Task: estimate the LAK on r²SCAN geometries result for an O atom (bonded to 3 In and 1 Ga; 3.22 Å from the defect) at interstitial H (charge -1; as H on metal; nearest metals Zn at 1.7 Å, In at 1.8 Å, Zn at 2.9 Å, Ga at 3.2 Å and In at 3.4 Å) in amorphous phase of InGaZnO4 (270 K/ps quench) (remark: such values missed their lab check; a learned potential made the glass; usually not the lowest form at this charge; includes a lasting rearrangement of the glass).
Answer: ¹⁷O QCC (C_Q) 2.88 MHz